Computed values

two-component LDA gives CoPdO2 in P63/mmc a defect-free positron lifetime τ_bulk of 119 ps.